TiMoTe4 (space group P-6m2), +1% uniaxial strain along [1-100]
functional: rev-vdW-DF2
lattice constant a: 3.647 angstrom
unit cell dimension c: 13.74 angstrom
mass density: 6.910 g/cc
average nearest-neighbour interatomic distance: 2.757 angstrom
shortest Ti–neighbor distance in the first coordination shell: 2.767 angstrom
longest Ti bond length in the first coordination shell: 2.768 angstrom

KLuAg8Sb4 (space group C2/m)
functional: DFT (PBE)
lattice constant a: 16.88 angstrom
unit-cell parameter b: 4.596 angstrom
unit cell dimension c: 8.564 angstrom
mass density: 8.120 g/cc
average nearest-neighbour interatomic distance: 2.896 angstrom
β (conventional cell): 105.6 deg

HgZn2O3 (space group Cm)
functional: DFT (PBE)
lattice constant a: 12.32 angstrom
unit-cell parameter b: 3.367 angstrom
unit cell dimension c: 8.448 angstrom
mass density: 7.442 g/cc
average nearest-neighbour interatomic distance: 2.029 angstrom
β (conventional cell): 105.0 deg

Cd2STe (space group P3m1), -0.5% uniaxial strain along [11-20]
functional: DFT (PBEsol)
lattice constant a: 4.364 angstrom
unit cell dimension c: 14.28 angstrom
mass density: 5.442 g/cc
average nearest-neighbour interatomic distance: 2.623 angstrom
shortest Cd–neighbor distance in the first coordination shell: 2.517 angstrom
longest Cd bond length in the first coordination shell: 2.825 angstrom